Simulation summary

We ran transition-state theory on rev-vdW-DF2//r²SCAN+rVV10 on the reaction [C2H3O2]* + WCl5 → Cl* + [C2H3O2]WCl4 at a full inhibitor layer of acetic acid (bound by AcOH + OH* → C2H3O2* + H2O; 3.4 per nm²) on amorphous SiO2 with 4.1 OH per nm² (1.45 nm² cell, gas at 10 Pa) (remark: not checked against measurements; an unconfirmed saddle; one patch of a glass that a learned potential made; the slab has a lower form; with estimated vibrations) and found that its Arrhenius activation energy of the surface reaction starting from the adsorbed state at 400 °C is 1.76 eV, its log k (base 10, k in s⁻¹) for the surface reaction from the adsorbed state at 400 °C is 0.1, its log10 of the rate constant of the reverse reaction in s⁻¹ at 400 °C is 1.2 and its log10 γ (γ = reaction probability per collision) at 400 °C is -9.7.